Sc2O3 in the amorphous state, one He atom, deepest energy well in a single cell, centered 2.48 Å from the closest atom of the undisturbed matrix, with a closest contact of 2.49 Å between He and Sc by r²SCAN+rVV10 (remark: not checked against measurements; a learned potential made the glass) → solution energy (relative to the free gas, negative if bound) 0.23 eV, ZPE term in the dissolution energy 0.05 eV